Calculated properties

With GGA-PBEsol, we obtain for ZrReSn2S8 [C2/m] a density of states within about 0.4 eV of the Fermi level of 0.491 states/eV per atom, a shear modulus (Hill average) of 22.21 GPa, a Young's modulus (Hill average) of 54.82 GPa, a Poisson's ratio (Hill average) of 0.234, a longitudinal speed of sound in a polycrystal of 3.667 km/s and a transverse speed of sound in a polycrystal of 2.161 km/s.
Calculations on Ti6Nb2VZn3 [Cmmm] with SOGGA11 yield a density of states within about 0.4 eV of the Fermi level of 1.378 states/eV per atom.
With GGA-PBEsol, we obtain for MnIr3 [P4/mmm] (remark: not the ground state) a density of states within about 0.4 eV of the Fermi level of 0.997 states/eV per atom, a highest zone-centre vibration of the computed cell of 260.5 cm⁻¹ and a largest spin moment on one atom of 2.312 μB.
With GGA-PBEsol, we obtain for Sc3AlIr4 [Im-3m] a density of states within about 0.4 eV of the Fermi level of 0.228 states/eV per atom, a shear modulus (Hill average) of 90.82 GPa, a Young's modulus (Hill average) of 236.4 GPa, a highest zone-centre vibration of the computed cell of 321.6 cm⁻¹, an energy of mixing from ScIr and AlIr in the Pm-3m structure of 3.468 meV/atom and a Poisson's ratio (Hill average) of 0.301.